DFT results

- NO adsorbed on Ir(111) precovered with 1.9 hfac per nm², 1.61 nm² cell, hfac: hexafluoroacetylacetonate: rev-vdW-DF2 (remark: this method missed its lab check on clean surfaces; the clean surface's cell may differ in width) change in adsorption energy relative to the clean surface (positive = weaker binding) 0.12 eV
- CH2CH2OH adsorbed on Ru(0001) precovered with 1.9 (MeCp) per nm², 1.59 nm² cell: optB88-vdW//rev-vdW-DF2 (remark: the same calculation in rev-vdW-DF2 missed its lab check on clean surfaces; the clean surface's cell may differ in width) change in adsorption energy relative to the clean surface (positive = weaker binding) 0.16 eV